Computed values

When ordered MgSi₀.₂₅Ge₀.₇₅P₀.₅As₁.₅ (No. 1) (uniaxial strain ∥ [001]: +1.5%) is calculated with DFT (PBEsol), the hole effective mass m_h* harmonically averaged over directions is 0.196 m_e, the strain energy is 0.999 meV per atom and the uniaxial stress σ (positive in tension) is 0.909 GPa.

When C4H12CuN2O4 (P21/c) is calculated with PBEsol+D3(BJ) (remark: doubtful), the hole effective mass m_h* harmonically averaged over directions is 5.205 m_e.

When Ca2ScAgS4 (P2/m) (-1.2% uniaxial strain along [100]) is calculated with GLLB-SC, the hole effective mass m_h* harmonically averaged over directions is 0.662 m_e.

We ran PBEsol+D3(BJ) on C6H12N2S4 (P-1) (remark: doubtful) and found that its hole effective mass m_h* harmonically averaged over directions is 1.524 m_e.

We ran r2SCAN meta-GGA on MgGeO₃ (magnesium metagermanate) (No. 146) (ordered, space group R3, 88% unlike pairs) (remark: doubtful) and found that its hole effective mass m_h* harmonically averaged over directions is 2.402 m_e.

When Ag₂RaSiS₄ (No. 23) (cell parameters taken from RaAg₂SiSe₄) is calculated with mBEEF, the hole effective mass m_h* harmonically averaged over directions is 0.592 m_e.

We ran r²SCAN+D3(BJ) on W2Mo2S2Te5Se (Cm) (+3% biaxial strain in the (001) plane) and found that its hole effective mass m_h* harmonically averaged over directions is 1.156 m_e, its strain energy is 22.38 meV per atom and its ⟨σ_∥⟩ (tension positive) is 4.981 GPa.

When SnCdPb₆Te₈ (No. 10) is calculated with r2SCAN meta-GGA (remark: doubtful), the hole effective mass m_h* harmonically averaged over directions is 0.095 m_e.

When ordered PbS₀.₁₂₅Se₀.₈₇₅ (No. 187) is calculated with r2SCAN meta-GGA, the hole effective mass m_h* harmonically averaged over directions is 0.266 m_e.

When PbZn₂S₃ (No. 164) is calculated with r2SCAN meta-GGA, the hole effective mass m_h* harmonically averaged over directions is 0.410 m_e.

We ran r2SCAN meta-GGA on Ac₂ZnO₄ (No. 139) (biaxially strained by +1% in the (001) plane) and found that its hole effective mass m_h* harmonically averaged over directions is 0.711 m_e, its strain energy is 2.088 meV per atom and its ⟨σ_∥⟩ (tension positive) is 2.325 GPa.

When K₂TeCl₄Br₂ (No. 139) is calculated with DFT (PBEsol), the hole effective mass m_h* harmonically averaged over directions is 1.234 m_e.

When Al₇PAs₂Sb₄ (No. 160) is calculated with DFT (PBEsol), the hole effective mass m_h* harmonically averaged over directions is 0.243 m_e.

We ran rVV10 on C₁₄H₈N₂Se₃ (No. 29) (under an applied pressure of 4 GPa) and found that its hole effective mass m_h* harmonically averaged over directions is 2.173 m_e.

When CrRbTe₂O₈ (No. 147) is calculated with DFT (PBEsol) (remark: doubtful: the gap is so narrow that the bands may be inverted), the hole effective mass m_h* harmonically averaged over directions is 7.709 m_e.

When C₁₈H₈N₄O₂ (No. 12) (under an applied pressure of 1.5 GPa) is calculated with r²SCAN+D3(BJ), the hole effective mass m_h* harmonically averaged over directions is 1.765 m_e.